Simulation summary

## LuTiAl6 (P-6m2)
DFT-PBEsol results
electron-phonon resistivity at 300 K: 42.5 μΩ·cm

## tetragonal Ta5W3 (P4/mmm, tetragonal)
DFT-PBEsol results
electron-phonon resistivity at 300 K: 9.4 μΩ·cm

## cubic TaHfWMo (F-43m, cubic), on the lattice of TaNbWMo
DFT-r2SCAN results
electron-phonon resistivity at 300 K: 10.6 μΩ·cm

## cubic TiRuNiAl (F-43m, cubic)
DFT-r2SCAN results
electron-phonon resistivity at 300 K: 20.3 μΩ·cm